When CaRhCu [Imma] is calculated with phonons alone in r2SCAN, at 300 K, the electron λ$_{mfp}$ (300 K, r2SCAN) is 5.5 nm.
When HfGeO$_4$ [I4$_1$/a] is calculated with Boltzmann equation in r2SCAN, the off-diagonal fraction κ$_{OD}$/κ$_L$ at 300 K (BTE, r2SCAN) is 3.00 %, the ratio of maximum to minimum directional lattice thermal conductivity at 300 K from the Boltzmann transport equation with the r2SCAN functional is 1.42, the lattice thermal conductivity along the least conductive direction at 300 K (r2SCAN) is 9.70 W m-1 K-1, the mean relative spectral width of the phonon modes at 300 K from Boltzmann transport theory at the r²SCAN level is 1.10 % and the average lattice thermal conductivity at 300 K from the Boltzmann transport equation with r2SCAN is 12.45 W m-1 K-1.